## HgSnBi2 (Pmmn)
r2SCAN meta-GGA results
formation energy: 0.12 eV per atom